Computed values

compound & space group & system & method & result \\
\hline
PtNiAgCu$_5$ & Pmm2, no. 25 & uniaxial strain ∥ [001]: +1.5% & PBE & atomic volume 13.0 Å³/atom \\
BaPbZr$_2$O$_6$ & Pmm2, no. 25 & - & PBEsol & bulk modulus 145 GPa \\